First-principles data

1. Ti₃N (space group R3̄c): r2SCAN calculated band gap 0.00 eV